compound	space group	case	method	remark	result
niobium metal	Im-3m	Be in an interstitial position	r²SCAN	-	Be Bader charge 0.05 e; magnetic moment on the Be atom 0 μ_B; relaxation volume 13.1 Å³; nearest Be–Nb separation 2.21 Å
4H-carborundum	-	complex of a substitutional B impurity at the Si site and a substitutional Be impurity at the Si site, 4H polytype, charge -1, on the Si site with 4 C at 1.89 to 1.90 Å, atom: Be with 3 C at 1.80 Å, part of the defect	r²SCAN	-	ground-state q_Bader(Be) 1.63 e
interstitial Be in fluorinated silica glass (SiOF) containing 7% F	-	charge state q = 0, arithmetic mean over cells	r²SCAN	the glass is a bond-switching model	Bader charge of beryllium (Be) at the beginning of the diffusion hop 1.77 e; M_tot at the migration IS 0.0 μ_B; nearest-neighbor distance of Be in the initial state of migration 1.43 Å; strain energy of the glass in the initial state of migration 9.94 eV